DFT results

crystal, space group, method, lowest optical phonon at the zone centre (negative if imaginary) [cm⁻¹]
TaNb2Mo3Al2, C2, SevenNet-l3i5 (machine-learned potential), 104.1